{"compound": "Ta2FeS6", "space_group": "Cm", "method": "r2SCAN+rVV10", "mean electron effective mass [electron masses]": 1.90}
{"compound": "CrRbP2Se5S2", "space_group": "C2", "method": "r2SCAN+rVV10", "calculated least direct gap [eV]": 1.97}
{"compound": "EuKPSe4", "space_group": "P2_1/m", "method": "r2SCAN+rVV10", "mean Bader charge (K) [e]": 0.83, "mean Bader charge (Eu) [e]": 1.50, "mean Bader charge (P) [e]": 0.53, "mean Bader charge (Se) [e]": -0.72}
{"compound": "SnLaF5", "space_group": "C2/c", "method": "r2SCAN", "mean Bader basin volume (La) [Å³]": 19.8, "mean Bader basin volume (Sn) [Å³]": 26.7, "mean Bader basin volume (F) [Å³]": 18.4}
{"compound": "VCuO3", "space_group": "Cm", "method": "HSE06", "calculated band gap [eV]": 1.95}
{"compound": "ZnAu7Sr2", "space_group": "P-4m2", "method": "r2SCAN", "absorption of a small sphere in water (400 to 700 nm) [μm²/μm³]": 31, "absorption of a small sphere in water (700 to 1350 nm) [μm²/μm³]": 5.5}
{"compound": "La3SbN2", "space_group": "Pmmn", "method": "r2SCAN", "mean Bader basin volume (La) [Å³]": 22.3, "mean Bader basin volume (Sb) [Å³]": 46.6, "mean Bader basin volume (N) [Å³]": 17.1}
{"compound": "Al8ZrHf3", "space_group": "R3m", "method": "r2SCAN", "nearest neighbours (Al–Al) [Å]": 2.63, "nearest neighbours (Hf–Al) [Å]": 3.07, "nearest neighbours (Zr–Al) [Å]": 3.09}